Calculated properties

Q: What does transition-state theory on optB88-vdW//r2SCAN+rVV10 give for tricarbonyl(trimethylenemethane)ruthenium adsorbed on a full inhibitor layer of (dimethylamino)dimethyl(octyl)silane (bound by SiMe2(nOct)(NMe2) → SiC12H28N* + ½ H2; 1.9 per nm²), less one molecule per cell, on pristine Ru(0001) (1.57 nm² slab cell, gas phase at 10 Pa) (remark: not checked against measurements; it binds more strongly between the inhibitors; the reference layer relaxed to a lower form; with estimated vibrations)?
A: The lg θ_eq for molecular adsorption at 250 °C, with no reactions considered is -9.0.

Task: estimate the transition-state theory on ωB97M-V//r2SCAN+rVV10 result for MoO2Cl2 adsorbed on a full inhibitor layer of butanethiol (bound by BuSH + OH* → C4H9S* + H2O; 3.8 per nm²) on m-HfO2(-111) with surface hydroxyls present as bridging OH (2.3 nm⁻²) and terminal OH (2.3 nm⁻²) (simulation cell cross-section 1.31 nm²) (remark: not checked against measurements; with estimated vibrations).
Answer: Arrhenius parameter E_a of molecular desorption at 400 °C 1.09 eV, log10[k_des,mol (s⁻¹)] at 250 °C 6.6, log10[k_des,mol (s⁻¹)] at 400 °C 8.9 and log10[k_des,mol (s⁻¹)] at 550 °C 10.4

Task: estimate the transition-state theory on rev-vdW-DF2//r2SCAN+rVV10 result for the reaction Ru(tmm)(CO)3 → Ru(tmm)(CO)2* + CO* (Ru(tmm)(CO)3 = tricarbonyl(trimethylenemethane)ruthenium) at a full inhibitor layer of 1-hexyne (bound by BuCCH → C6H9* + ½ H2; 6.1 per nm²) on bare Cu(111) (1.48 nm² cell, gas at 10 Pa) (remark: not checked against measurements; a surface atom is drawn up, over an unknown barrier; from a constrained structure, not a true saddle; its electronic state is in doubt; the final products' energy is unknown; with estimated vibrations).
Answer: log10 of the site-normalised net rate (s⁻¹) at 150 °C, parallel reactions not considered -38.9, log10 of the site-normalised net rate (s⁻¹) at 250 °C, parallel reactions not considered -31.7 and log10 of the site-normalised net rate (s⁻¹) at 350 °C, parallel reactions not considered -26.8

Task: estimate the optB88-vdW//r2SCAN+rVV10 result for the reaction [CH3O]* + Ru(chd)(CO)3 → [CH3O]Ru(chd)(CO)2* + CO (Ru(chd)(CO)3 = tricarbonyl(1,3-cyclohexadiene)ruthenium) at a full inhibitor layer of trimethoxy(propyl)silane (bound by Si(nPr)(OMe)3 → SiC5H13O2* + CH3O*; 1.7 per nm²), less one molecule per cell, on clean TiN (100) facet (simulation cell cross-section 1.78 nm²) (remark: not checked against measurements; a spectator ligand has slipped on or left its metal).
Answer: E_TS relative to the separated reactants 1.70 eV, E_a from the adsorbed state 2.74 eV, reaction energy to the adsorbed products, relative to the separated reactants 1.19 eV and reaction energy from the separated reactants to the separated products 1.37 eV

Task: estimate the r2SCAN+rVV10 result for the reaction [C6H6N]* + Ta(NMe2)5 → NMe2* + [C6H6N]Ta(NMe2)4* (Ta(NMe2)5 = pentakis(dimethylamido)tantalum) at a full inhibitor layer of aniline (bound by aniline → C6H6N* + ½ H2; 3.9 per nm²), less one molecule per cell, on clean c-TaN(100), distorted (simulation cell cross-section 1.54 nm²) (remark: not checked against measurements; from a constrained structure, not a true saddle; its electronic state is in doubt; the ideal slab's distortion is peculiar to this cell).
Answer: E_TS relative to the separated reactants 4.94 eV and E_a from the adsorbed state 6.04 eV

Q: What does transition-state theory on HSE06-D3(BJ)//r2SCAN+rVV10 give for MoCl5 adsorbed on Si0.5Ge0.5(100) with Si-OH and Ge-H on every dimer, zigzagging between the two sides of the row (simulation cell cross-section 1.22 nm²) (remark: not checked against measurements; its electronic state is in doubt; one random arrangement of the alloy)?
A: The Arrhenius parameter E_a of molecular desorption at 250 °C is 1.67 eV, the log10[k_des,mol (s⁻¹)] at 150 °C is -2.6, the log10[k_des,mol (s⁻¹)] at 250 °C is 1.2, the log10[k_des,mol (s⁻¹)] at 350 °C is 3.8 and the log10[k_des,mol (s⁻¹)] at 450 °C is 5.6.

Q: What does transition-state theory on HSE06-D3(BJ)//r2SCAN+rVV10 give for bis(ethylcyclopentadienyl)ruthenium adsorbed on amorphous Si3N4 surface with 4.3 F atoms and 4.3 NH groups per nm² (simulation cell cross-section 1.16 nm²) (remark: not checked against measurements; crowded by its periodic images; one patch of a glass that a learned potential made; the slab has a lower form)?
A: The Arrhenius parameter E_a of molecular desorption at 250 °C is 0.89 eV, the log10[k_des,mol (s⁻¹)] at 150 °C is 6.7, the log10[k_des,mol (s⁻¹)] at 250 °C is 8.8, the log10[k_des,mol (s⁻¹)] at 350 °C is 10.1 and the log10[k_des,mol (s⁻¹)] at 450 °C is 11.1.

Task: estimate the optB88-vdW//r2SCAN+rVV10 result for tetrakis(dimethylamido)hafnium adsorbed on a full inhibitor layer of butanethiol (bound by BuSH + OH* → C4H9S* + H2O; 3.8 per nm²), less one molecule per cell, on amorphous RuO2 film on Ru(0001) bearing 3.8 OH/nm² (model of the native oxide on Ru) (simulation cell cross-section 1.57 nm²) (remark: not checked against measurements; includes a rearrangement of the surface; its electronic state is in doubt; one patch of a glass that a learned potential made; the reference layer relaxed to a lower form).
Answer: molecular ΔE_ads (negative for binding) -1.44 eV

Q: What does transition-state theory on rev-vdW-DF2//r2SCAN+rVV10 give for H2 adsorbed on Si(100)-(2×1), with one H on each dimer atom, carrying the product of MoOF4 → MoOF4* (with new covalent bonds, with further changes of bonds) (1.18 nm² slab cell, gas phase at 10 Pa) (remark: not checked against measurements; the precursor's own reaction is doubtful)?
A: The lg θ_eq for molecular adsorption at 250 °C, with no reactions considered is -9.1.

Task: estimate the r2SCAN+rVV10 result for the reaction Ru(tmm)(CO)3 → Ru(tmm)(CO)2* + CO (Ru(tmm)(CO)3 = tricarbonyl(trimethylenemethane)ruthenium) on OCH3-terminated α-cristobalite SiO2(101) (4.9 OCH3/nm²) (simulation cell cross-section 1.63 nm²) (remark: this method missed its lab check on barriers).
Answer: E_a from the adsorbed state 1.80 eV and E_TS relative to the separated reactants 1.28 eV

Task: estimate the HSE06-D3(BJ)//r2SCAN+rVV10 result for the reaction Ru(EtCp)2 → Ru(EtCp)* + EtCp* (Ru(EtCp)2 = bis(ethylcyclopentadienyl)ruthenium) at a full inhibitor layer of aniline (bound by aniline → C6H6N* + H*; 2.7 per nm²), less one molecule per cell, on bare amorphous Al2O3 (1.11 nm² cell) (remark: not checked against measurements; one patch of a glass that a learned potential made).
Answer: reaction energy to the adsorbed products, relative to the separated reactants 2.38 eV

Q: What does transition-state theory on rev-vdW-DF2//r2SCAN+rVV10 give for the reaction C3H10NSi* → CH3* + C2H7NSi* at a full inhibitor layer of hexamethyldisilazane (bound by SiMe3(NHSiMe3) → SiC3H10N* + SiC3H9*; 1.3 per nm²) on pristine Mo(110) (simulation cell cross-section 1.54 nm²) (remark: r2SCAN+rVV10 missed its lab check on layers' densities and losses; faster ways of decomposing weren't searched; the product can fall back, so it assumes a further step that takes 1 s; the products may lie far above their lowest places; with estimated vibrations)?
A: The log10 of the site-normalised net rate (s⁻¹) at 150 °C, parallel reactions not considered is 3.0, the log10 of the site-normalised net rate (s⁻¹) at 250 °C, parallel reactions not considered is 4.4, the log10 of the site-normalised net rate (s⁻¹) at 350 °C, parallel reactions not considered is 3.7 and the log10 of the site-normalised net rate (s⁻¹) at 450 °C, parallel reactions not considered is 3.1.

Q: What does transition-state theory on rev-vdW-DF2//r2SCAN+rVV10 give for HfCl4 adsorbed on a full inhibitor layer of butanethiol (bound by BuSH + OH* → C4H9S* + H2O; 5.7 per nm²), less one molecule per cell, on wurtzite CoO(0001) with 5.7 bridging OH per nm² (a model of native cobalt oxide) (simulation cell cross-section 1.40 nm²) (remark: not checked against measurements; this method nearly closes the oxide's gap; with estimated vibrations)?
A: The log10[k_des,mol (s⁻¹)] at 150 °C is 11.5 and the log10[k_des,mol (s⁻¹)] at 250 °C is 12.7.

Q: What does transition-state theory on r2SCAN+rVV10 give for the reaction CoCp(CO)2 → Co(CO)2* + C5H5* (CoCp(CO)2 = dicarbonyl(cyclopentadienyl)cobalt) at a full inhibitor layer of aniline (bound by aniline → C6H6N* + ½ H2; 2.0 per nm²), less one molecule per cell, on pristine Co(0001) (1.47 nm² slab cell, gas phase at 10 Pa) (remark: not checked against measurements; from a constrained structure, not a true saddle; other bonds change too; with estimated vibrations)?
A: The log10 of the pre-exponential factor for the reaction from the adsorbed state in s⁻¹ at 250 °C is 13.1 and the decadic logarithm of the rate coefficient in s⁻¹ for reaction out of the adsorbed state at 250 °C is 0.6.

Task: estimate the ωB97M-V//r2SCAN+rVV10 result for the reaction Ru(PhEt)(Et-chd) → Ru(PhEt)* + Et-chd (with further changes of bonds; Ru(PhEt)(Et-chd) = (1-ethyl-1,4-cyclohexadiene)(ethylbenzene)ruthenium) on OH-functionalized 4H-SiC(0001) with one group on each top-layer Si atom (simulation cell cross-section 0.98 nm²) (remark: not checked against measurements; on the hexagonally stacked one of this polytype's two terraces).
Answer: reaction energy between isolated reactants and isolated products, surface annealed 1.40 eV

Q: What does r2SCAN+rVV10 give for the reaction [C2H5S]* + Hf(NMe2)4 → NMe2* + [C2H5S]Hf(NMe2)3 (Hf(NMe2)4 = tetrakis(dimethylamido)hafnium) at a full inhibitor layer of diethyl disulfide (bound by Et2S2 → 2 C2H5S*; 2.7 per nm²) on pristine W(110) (simulation cell cross-section 1.48 nm²)?
A: The length of the reacting Hf–S bond in the transition-state structure is 2.69 Å, the length of the reacting Hf–N bond in the transition-state structure is 2.27 Å, the length of the reacting N–W bond in the transition-state structure is 2.77 Å and the length of the reacting S–W bond in the transition-state structure is 3.62 Å.

Task: estimate the transition-state theory on optB88-vdW//r2SCAN+rVV10 result for the reaction Hf(NMe2)4 → C8H23HfN4* + H* (by C-H scission; Hf(NMe2)4 = tetrakis(dimethylamido)hafnium) at a full inhibitor layer of (dimethylamino)trimethylsilane (bound by SiMe3(NMe2) → SiC5H14N* + ½ H2; 1.9 per nm²) on bare Ir(111) (1.59 nm² cell, gas at 10 Pa) (remark: not checked against measurements; with estimated vibrations).
Answer: Arrhenius activation energy at 250 °C, relative to the adsorbed state 1.19 eV, decadic logarithm of the rate coefficient in s⁻¹ for reaction out of the adsorbed state at 250 °C -3.7, log10 of the back-reaction rate constant in s⁻¹ at 250 °C 9.0 and log10 of the reactive sticking probability at 250 °C -14.1

Q: What does transition-state theory on optB88-vdW//r2SCAN+rVV10 give for the reaction Ru(EtCp)(dmpd) → C14H19Ru* + H* (by C-H scission; Ru(EtCp)(dmpd) = (2,4-dimethylpentadienyl)(ethylcyclopentadienyl)ruthenium) on bare Pt(111) (1.07 nm² cell, gas at 10 Pa) (remark: r2SCAN+rVV10 missed its lab check on sticking probabilities; a higher saddle may lie on the way; assumes that the H is carried off; crowded by its periodic images; its electronic state is in doubt; the adsorbed molecule has a nearly broken bond)?
A: The log10 of the site-normalised net rate (s⁻¹) at 150 °C, parallel reactions not considered is 3.7, the log10 of the site-normalised net rate (s⁻¹) at 250 °C, parallel reactions not considered is 4.1, the log10 of the site-normalised net rate (s⁻¹) at 350 °C, parallel reactions not considered is 4.1 and the log10 of the site-normalised net rate (s⁻¹) at 450 °C, parallel reactions not considered is 4.1.

Q: What does rev-vdW-DF2//r2SCAN+rVV10 give for the reaction Mo(cht)(CO)2* + H2 → MoH(cht)(CO)2* + H* (with that H on an atom that held the fragment) on amorphous MoO3 with 4.1 OH per nm² (a model of molybdenum's native oxide), carrying the product of Mo(cht)(CO)3 → Mo(cht)(CO)2* + CO (1.46 nm² cell) (remark: not checked against measurements; a higher saddle may lie on the way; a lower path may exist; a spin crossing wasn't calculated; one patch of a glass that a learned potential made; the adsorbed and transition states count from slightly different forms of the surface; the precursor's own reaction is doubtful; the reference surface relaxed to a lower form; the surface rearranged as it relaxed)?
A: The E_a from the adsorbed state is 2.02 eV.

Q: What does HSE06-D3(BJ)//r2SCAN+rVV10 give for the reaction Ge-H* + SiHCl3 → Ge-Cl* + SiH2Cl2 on H/Ge(100)-(2×1) at one H per dimer atom (simulation cell cross-section 1.28 nm²) (remark: not checked against measurements)?
A: The reaction energy to the adsorbed products, relative to the separated reactants is -0.27 eV, the reaction energy from the separated reactants to the separated products is 0.10 eV and the E_des of the gaseous product is 0.36 eV.

Task: estimate the transition-state theory on optB88-vdW//r2SCAN+rVV10 result for MoO2Cl2 adsorbed on a full inhibitor layer of (dimethylamino)trimethylsilane (bound by SiMe3(NMe2) → SiC5H14N* + ½ H2; 2.0 per nm²) on bare W2N(001) with the tetragonal β-Mo2N structure (simulation cell cross-section 1.46 nm²) (remark: not checked against measurements; its electronic state is in doubt; the slab has a lower form; with estimated vibrations).
Answer: Arrhenius parameter E_a of molecular desorption at 400 °C 5.41 eV, log10[k_des,mol (s⁻¹)] at 250 °C -32.7, log10[k_des,mol (s⁻¹)] at 400 °C -21.1 and log10[k_des,mol (s⁻¹)] at 550 °C -13.7

Task: estimate the optB88-vdW//r2SCAN+rVV10 result for the reaction [C6H5N]H* + Ru(EtCp)2 → [C6H5N]Ru(EtCp)* + EtCpH (Ru(EtCp)2 = bis(ethylcyclopentadienyl)ruthenium) at a full inhibitor layer of aniline (bound by aniline → C6H6N* + ½ H2; 3.0 per nm²), less one molecule per cell, on pristine Rh(111) (simulation cell cross-section 0.99 nm²) (remark: not checked against measurements; an unconfirmed saddle; its electronic state is in doubt; r2SCAN+rVV10's magnetism here may be an artefact).
Answer: E_TS relative to the separated reactants 1.00 eV and E_a from the adsorbed state 2.23 eV

Task: estimate the transition-state theory on rev-vdW-DF2//r2SCAN+rVV10 result for tetrakis(ethylmethylamido)hafnium adsorbed on clean NiSi(010) facet (space group No. 62 in the Pnma setting, shortest lattice vector b) (2.26 nm² slab cell, gas phase at 10 Pa) (remark: not checked against measurements; the slab has a lower form).
Answer: lg θ_eq for molecular adsorption at 250 °C, with no reactions considered 0.0

Q: What does transition-state theory on optB88-vdW//r2SCAN+rVV10 give for the reaction [C2H3O2]* + MoCl5 → Cl* + [C2H3O2]MoCl4 at a full inhibitor layer of acetic acid (bound by AcOH + OH* → C2H3O2* + H2O; 3.4 per nm²), less one molecule per cell, on amorphous WO3 with 4.1 OH/nm² (model of the native oxide on W) (1.46 nm² slab cell, gas phase at 10 Pa) (remark: not checked against measurements; from a constrained structure, not a true saddle; one patch of a glass that a learned potential made; with estimated vibrations)?
A: The Arrhenius activation energy at 400 °C, relative to the adsorbed state is 1.29 eV, the decadic logarithm of the rate coefficient in s⁻¹ for reaction out of the adsorbed state at 400 °C is 3.5, the log10 of the back-reaction rate constant in s⁻¹ at 400 °C is 6.2 and the log10 of the reactive sticking probability at 400 °C is -5.9.

Task: estimate the transition-state theory on r2SCAN+rVV10 (no better than guessing on published processes) result for the initial uptake of bis(N,N'-diisopropylacetamidinato)manganese with no inhibitor on bare TiN(100) versus amorphous SiO2 with 4.1 OH per nm² (p_precursor = 10 Pa) (remark: this method missed its lab check on sticking probabilities; first steps on ideal surfaces, not a film's selectivity; one patch of a glass that a learned potential made; the limits are for a further step that takes 1 s or no time; the slab has a lower form; this approach missed its lab check on selectivity; uptake on SiO2 may be too high; uptake on TiN(100) may be too high).
Answer: lower-bound log₁₀ uptake-rate ratio, TiN(100)/SiO2, at 350 °C -1.9 and upper bound on log10(r_TiN(100)/r_SiO2) at 350 °C 0.0